- Ac3CeCs4Se8 (R-3m, No. 166): r2SCAN+rVV10 enthalpy of formation -2.08 eV per atom
- Ag3Fr4F10 (I4/mmm, No. 139): r2SCAN enthalpy of formation -2.12 eV per atom
- Hg2BrF2 (P-1, No. 2): r2SCAN+rVV10 enthalpy of formation -1.19 eV per atom
- Fe6Ca2SrAs6 (C2/m, No. 12): r2SCAN enthalpy of formation -0.60 eV per atom
- TiIr3Zn2 (Cmmm): r2SCAN enthalpy of formation -0.62 eV per atom
- SnNiAc2O6 (P2_1/c, No. 14): r2SCAN+U enthalpy of formation -2.78 eV per atom
- MgY2 (P4/mmm, No. 123): r2SCAN enthalpy of formation -0.06 eV per atom
- Ir9TiZr2 (P4/mmm, No. 123): r2SCAN enthalpy of formation -0.79 eV per atom
- TiHf2Sr3O9 (P-3m1, No. 164): r2SCAN enthalpy of formation -3.55 eV per atom
- CsK2PuCl5 (Immm): r2SCAN+rVV10 enthalpy of formation -2.24 eV per atom
- YPd2Ga2 (P4/nmm): r2SCAN enthalpy of formation -0.84 eV per atom
- bandylite (CuBO4H4Cl): r2SCAN+U enthalpy of formation -1.40 eV per atom
- Sr2SbCl (I4_1/amd, No. 141): r2SCAN+rVV10 enthalpy of formation -1.87 eV per atom
- AuSrGe3 (I4mm, No. 107): r2SCAN enthalpy of formation -0.41 eV per atom
- AgPd6Mn (P4/mmm, No. 123): r2SCAN enthalpy of formation -0.20 eV per atom
- PtIrTi6 (Pm-3, No. 200): r2SCAN enthalpy of formation -0.66 eV per atom
- Co5Fe2SiB2 (P4/mbm, No. 127): r2SCAN enthalpy of formation -0.28 eV per atom
- Ni4MgLa2Ge3 (P-4m2, No. 115): r2SCAN enthalpy of formation -0.60 eV per atom
- PdMg5 (P-62m, No. 189): r2SCAN enthalpy of formation -0.23 eV per atom
- Cu2PbNaCl6 (P1, No. 1): r2SCAN+U+rVV10 enthalpy of formation -1.16 eV per atom
- AgBS2O8 (P4/ncc): r2SCAN enthalpy of formation -1.45 eV per atom
- MgScB (P-3m1, No. 164): r2SCAN enthalpy of formation -0.45 eV per atom
- ZnCuPt (P3m1, No. 156): r2SCAN enthalpy of formation -0.35 eV per atom
- Rh2NiSc6 (Fmmm, No. 69): r2SCAN enthalpy of formation -0.54 eV per atom